{"formula": "cubic Ni2GeO4", "sg": "Fd-3m, No. 227", "case": "temperature: 300", "xc": "r²SCAN+U", "share of the heat-carrying phonons' scattering that is by four-phonon collisions at 300 K by the Boltzmann equation in r2SCAN+U [%]": 2.7, "free path beyond which half of the heat is carried at 300 K by the Boltzmann equation in r2SCAN+U [nm]": 175.6, "rise in the lattice thermal conductivity in r2SCAN+U at 300 K with one isotope of each element [%]": 3.4}